First-principles data

compound & space group & system & experimental value & method & remark & result \\
\hline
FeAsTe & P2$_1$/c, #14 & uniaxial ε_[010] = -3%, ε$_⊥$ = 0 & - & N12 & - & theoretical smallest direct gap 0.821 eV \\
NiAs-type titanium arsenide & - & - & a = 3.64, c = 6.15 Å (β, NiAs type) & r²SCAN & - & lattice constant a 3.670 Å; lattice constant c 6.041 Å; density 5.786 g/cm³; mean distance to the nearest neighbour 2.602 Å; shortest distance from Ti to its first shell of neighbours 2.602 Å; longest distance from Ti to its first shell of neighbours 2.602 Å \\
Nb2Cr3Mo & R-3m & - & - & r²SCAN & - & density of states within about 0.4 eV of the Fermi level 1.054 states/eV per atom; highest zone-centre vibration of the computed cell 393.6 cm⁻¹; energy of mixing from NbCr2 and NbMo2 in the Fd-3m structure 25.26 meV/atom \\
Cd5Sn3Se8 & R-3m & +1.5% biaxial strain in the (0001) plane & - & PET-OMat-S (machine-learned potential) & - & energy relative to the unstrained cell 2.887 meV/atom; mean in-plane stress, positive in tension 1.191 GPa \\
chalcopyrite Ga$_{0.5}$Al$_{0.5}$P & - & (001) in-plane biaxial strain of +3% & - & r²SCAN & - & strain normal to the (001) plane -2.847 % \\
SrAu2Al & R-3m & - & - & r²SCAN & - & volume 24 Å³ per atom \\
CaLi$_2$SiS$_4$ & I$\bar{4}$2m, #121 & - & - & WC & - & theoretical smallest direct gap 2.531 eV \\
NbTaLi$_2$O$_6$ & Amm2, #38 & (001) in-plane biaxial strain of +1% & - & AM05 & - & energy relative to the unstrained cell 1.061 meV/atom; mean in-plane stress, positive in tension 1.319 GPa \\
GaCuSr$_2$ & R3m, #160 & - & - & r2SCAN+SOC & - & theoretical band gap 0.0 eV \\
Ga$_2$GeS & I$\bar{4}$2d, #122 & - & - & PET-MAD-S 1.6 (machine-learned potential) & without LO-TO splitting & highest zone-center phonon 303 cm⁻¹ \\
Au$_6$BSn$_2$ & Fm$\bar{3}$m, #225 & - & - & BLYP & - & density of states within about 0.2 eV of the Fermi level 0.319 states/eV per atom \\
Co$_2$TaMg & P4/mmm, #123 & (001) in-plane biaxial strain of -0.8% & - & PBEsol & - & density of states within about 0.2 eV of the Fermi level 0.768 states/eV per atom; mean Fermi velocity 2.770 10⁵ m/s; spin polarisation near the Fermi level 11.64 %; largest spin moment on one atom 0.320 μB; energy relative to the unstrained cell 1.684 meV/atom; mean in-plane stress, positive in tension -2.467 GPa \\
Au$_5$Cr & P2/m, #10 & - & - & PBEsol & not the ground state; doubtful: it relaxed to a cell whose proportions differ from the given one's by over 8% & volume 17 Å³ per atom \\
MgLu3O & Pm-3m & - & - & rev-vdW-DF2 & without LO-TO splitting & highest zone-center phonon 372 cm⁻¹ \\
Al$_3$Pt & Cmcm, #63 & - & - & BEEF-vdW & - & volume 15 Å³ per atom \\
PtSnTiHfSe$_8$ & P2/m, #10 & - & - & sX-LDA & - & density of states within about 0.4 eV of the Fermi level 0.179 states/eV per atom \\
AlZr$_2$C & C2/m, #12 & - & - & HSE03 & - & density of states within about 0.4 eV of the Fermi level 0.307 states/eV per atom \\
CaSnSeO6 & P312 & - & - & PBEsol & - & static dielectric constant 11 \\
NbRb$_2$CsSe$_3$Te & Cm, #8 & uniaxial ε_[010] = +3%, ε$_⊥$ = 0 & - & AM05 & - & energy relative to the unstrained cell 1.641 meV/atom; uniaxial stress, positive in tension 0.466 GPa \\
B2NP & P3m1 & - & - & optB88-vdW & - & formation energy -0.5 eV per atom \\
ZnNa$_4$As$_2$ & R$\bar{3}$m, #166 & (0001) in-plane biaxial strain of -2.4% & - & WC & without LO-TO splitting & highest zone-center phonon 342 cm⁻¹ \\
CrY$_2$N & R$\bar{3}$m, #166 & - & - & SevenNet-l3i5 (machine-learned potential) & - & volume 20 Å³ per atom \\
PtSSe & C2/m & +1.2% biaxial strain in the (100) plane & - & rev-vdW-DF2 & - & lowest optical phonon at the zone centre (negative if imaginary) 95.34 cm⁻¹ \\
Sn$_2$AuAg$_7$Sb$_2$ & Fmm2, #42 & - & - & r²SCAN & - & mean distance from Au to its 9 nearest neighbours 2.949 Å \\